Calculated properties

Q: What does r2SCAN+U give for Ni9O14 [C2/m]?
A: The modulus of elasticity in shear is 63 GPa and the modulus of elasticity in tension is 153 GPa.

Q: What does r2SCAN give for Fe2Ni [Cmcm, orthorhombic]?
A: The modulus of elasticity in shear is 67 GPa and the modulus of elasticity in tension is 179 GPa.

Task: estimate the r2SCAN result for K2SiS4 [P-1, triclinic].
Answer: modulus of elasticity in shear 7 GPa and modulus of elasticity in tension 19 GPa

Q: What does r2SCAN give for SmAcBe2O5 [C2, monoclinic]?
A: The modulus of elasticity in shear is 80 GPa and the modulus of elasticity in tension is 203 GPa.